crystal & system & theory & remark & result \\
\hline
product state of O-H* + Ru(EtCp)(dmpd) → O-Ru(EtCp)* + Hdmpd on a-HfO2 at 6.7 OH nm⁻² & reaction Ru(EtCp)* + H2 → RuH(EtCp)* + H* (with that H on an atom that held the fragment), slab cell with a surface area of 1.19 nm² & HSE06-D3(BJ)//r²SCAN+rVV10 & not checked against measurements; an approximate top, which may be no true saddle; one patch of a glass that a learned potential made; the reference surface relaxed to a lower form & transition-state energy (relative to the separated reactants) 0.36 eV \\
pristine Cu(110) & HfCl4 adsorbed on a full inhibitor layer of (dimethylamino)trimethylsilane (bound by SiMe3(NMe2) → SiC5H14N* + ½ H2; 1.9 per nm²), slab cell with a surface area of 1.08 nm² & transition-state theory on optB88-vdW//r²SCAN+rVV10 & not checked against measurements; with estimated vibrations & Arrhenius activation energy of molecular desorption (250 °C) 0.92 eV; log10 of the rate constant of molecular desorption in s⁻¹ (150 °C) 6.3; log10 of the rate constant of molecular desorption in s⁻¹ (250 °C) 8.4; log10 of the rate constant of molecular desorption in s⁻¹ (350 °C) 9.8 \\
Ru(0001), with a quarter layer of O in hcp hollows (2×2) & bis(ethylcyclopentadienyl)ruthenium adsorbed on a full inhibitor layer of butanethiol (bound by BuSH → C4H9S* + ½ H2; 5.7 per nm²), 1.76 nm² cell & transition-state theory on optB88-vdW//r²SCAN+rVV10 & not checked against measurements; with estimated vibrations & log10 of the rate constant of molecular desorption in s⁻¹ (150 °C) 11.7; log10 of the rate constant of molecular desorption in s⁻¹ (250 °C) 13.0 \\
bare TiN(100) & reaction RuCpEt(CO)2 → Ru(C5H5)Et(CO)* + CO* (RuCpEt(CO)2 = dicarbonyl(cyclopentadienyl)(ethyl)ruthenium) at a full inhibitor layer of bis(dimethylamino)dimethylsilane (bound by SiMe2(NMe2)2 → SiC4H12N* + C2H6N*; 1.1 per nm²), 1.78 nm² cell, gas at 10 Pa & transition-state theory on optB88-vdW//r²SCAN+rVV10 & not checked against measurements; from a constrained structure, not a true saddle; its electronic state is in doubt; with estimated vibrations & log10 of the rate constant of the reaction from the adsorbed state in s⁻¹ (250 °C) -0.5 \\
amorphous SiO2 with 4.1 OH per 100 Å² of surface & reaction O-H* + Ir(MeCp)(chd) → O-Ir(chd)* + MeCpH (Ir(MeCp)(chd) = (1,3-cyclohexadiene)(methylcyclopentadienyl)iridium), slab cell with a surface area of 1.45 nm² & HSE06-D3(BJ)//r²SCAN+rVV10 & r2SCAN+rVV10 missed its lab check on barriers; a lower path may exist; one patch of a glass that a learned potential made; the slab has a lower form & activation barrier (from the adsorbed state) 2.00 eV; transition-state energy (relative to the separated reactants) 0.81 eV \\
bare W(110) & reaction Si(OH)(OtBu)3 → Si(OtBu)3* + OH* (Si(OH)(OtBu)3 = tris(tert-butoxy)(hydroxy)silane) at a full inhibitor layer of butanethiol (bound by BuSH → C4H9S* + ½ H2; 6.1 per nm²), less one molecule per cell,, 1.48 nm² cell, gas at 10 Pa & transition-state theory on rev-vdW-DF2//r²SCAN+rVV10 & not checked against measurements; a surface atom is drawn up, over an unknown barrier; from a constrained structure, not a true saddle; its electronic state is in doubt; the final products' energy is unknown; the reference layer relaxed to a lower form; with estimated vibrations & log10 of the net rate per site in s⁻¹, ignoring competing reactions (150 °C) -86.0; log10 of the net rate per site in s⁻¹, ignoring competing reactions (250 °C) -70.4; log10 of the net rate per site in s⁻¹, ignoring competing reactions (350 °C) -59.7 \\